With PET-MAD-S 1.6 (machine-learned potential), we obtain for Pb4SSeTe2 in C2/m a ΔH_f of -0.59 eV/atom.
Calculations on orthorhombic Ba2SrO3 in No. 71 with PBEsol yield a ΔH_f of -2.65 eV/atom.
With r2SCAN+SOC, we obtain for tetragonal NbSiSb in No. 129 (remark: doubtful: it includes the strain energy of another functional's geometry) a ΔH_f of -0.46 eV/atom.
With PBEsol, we obtain for tetragonal NiCu2Al in No. 119 a ΔH_f of -0.29 eV/atom.
Calculations on orthorhombic ordered Sn0.5Ge0.5Te in No. 63 with HSE06 (remark: doubtful: it includes the strain energy of another functional's geometry) yield a ΔH_f of -0.07 eV/atom.
With PET-OMat-S (machine-learned potential), we obtain for monoclinic TaNi2S3 in No. 11 (remark: doubtful: it includes the strain energy of another functional's geometry) a ΔH_f of -0.65 eV/atom.
With PET-MAD-S 1.6 (machine-learned potential), we obtain for tetragonal BaZn3Ga in No. 107 a ΔH_f of -0.32 eV/atom.
Calculations on tetragonal Pt2AgGa2 in No. 127 with PET-MAD-S 1.6 (machine-learned potential) yield a ΔH_f of -0.50 eV/atom.